Simulation summary

Q: What does GGA-PBEsol give for orthorhombic Cd3STe2 (#44) (-2% biaxial strain in the (001) plane)?
A: The conduction-band effective mass is 0.07 m_0.

Q: What does GGA-PBEsol give for orthorhombic In4B3P7 (#44) (at 3 GPa) (remark: doubtful: the gap is so narrow that the bands may be inverted)?
A: The conduction-band effective mass is 0.57 m_0.

Q: What does GGA-PBEsol give for rhombohedral BiAlF6 (#148)?
A: The conduction-band effective mass is 0.96 m_0.

Q: What does r2SCAN meta-GGA give for K3TaSeTe3 (R3m) (+1% uniaxial strain along [0001], other dimensions held)?
A: The conduction-band effective mass is 0.99 m_0.

Task: estimate the HSE06 hybrid DFT result for KRb5Ag2Br4 (C2/m).
Answer: conduction-band effective mass 0.62 m_0

Task: estimate the r2SCAN meta-GGA result for Cs2HgSe2 (C2/m) (+2.4% biaxial strain in the (001) plane, other dimensions held).
Answer: conduction-band effective mass 0.41 m_0

Q: What does GGA-PBEsol give for tetragonal MgZn4S4Te (#119) (on the lattice of MgCd4S4Te)?
A: The conduction-band effective mass is 0.11 m_0.

Q: What does GGA-PBEsol give for orthorhombic Cs2Cu2HfTe4 (#21) (remark: doubtful)?
A: The conduction-band effective mass is 0.66 m_0.

Task: estimate the r2SCAN meta-GGA result for orthorhombic silicon dioxide (SiO2) (#19) (-1% biaxial strain in the (001) plane).
Answer: conduction-band effective mass 0.53 m_0
Measurements on SiO2 (amorphous) find an electron mass of 0.5 m_e (film, tunnelling effective mass, thermally grown thin oxide, Fowler-Nordheim tunnelling).

Q: What does rev-vdW-DF2 give for H2MgF4 (C2/m)?
A: The conduction-band effective mass is 0.53 m_0.

Task: estimate the MVS result for SrCaSnPbTe4 (P2/m) (+1% uniaxial strain along [010]).
Answer: conduction-band effective mass 0.28 m_0

Task: estimate the GGA-PBEsol result for tetragonal Hf2ZrSnO8 (#121).
Answer: conduction-band effective mass 0.86 m_0